1T-tantalum disulfide by DFT (LDA) (remark: doubtful: it includes the strain energy of another functional's geometry) → relative energy vs. the 2H polytype 23.21 meV atom⁻¹
NbVC2 (space group P4/mmm) by DFT (PBEsol) → average DOS within approximately ±0.2 eV of the Fermi level 0.505 states/eV per atom, Fermi velocity averaged over the Fermi surface 5.164 10⁵ m/s, Voigt–Reuss–Hill shear modulus 216.9 GPa, VRH Young's modulus 529.5 GPa, second-order elastic constant C11 596.0 GPa, second-order elastic constant C12 226.2 GPa